DFT (LDA) gives GaCdCrF<sub>6</sub> in P312, #149 (remark: doubtful: it relaxed to a cell whose proportions differ from the given one's by over 8%) a volume of 14.4 Å³ per atom.
MACE-MPA-0 (machine-learned potential) predicts that ordered Co<sub>2</sub>Hf<sub>0.5</sub>Zr<sub>0.5</sub>Si<sub>2</sub> in Cmmm, #65 has a volume of 13.5 Å³ per atom.